Computed values

corundum (Al2O3), substitutional hydrogen impurity at the oxygen site, charge -1, H relaxed off the site, like an interstitial beside a vacancy
functional: HSE06
interatomic distance between H and the 4th nearest of the aluminum atoms neighboring it or its starting position: 2.60 Å
k_stretch(H–Al) for the 4th closest Al to H among those adjacent to it or to its initial site: -0.1 eV/Å²
interatomic distance between H and the 5th nearest of the aluminum atoms neighboring it or its starting position: 3.49 Å
k_stretch(H–Al) for the 5th closest Al to H among those adjacent to it or to its initial site: -0.7 eV/Å²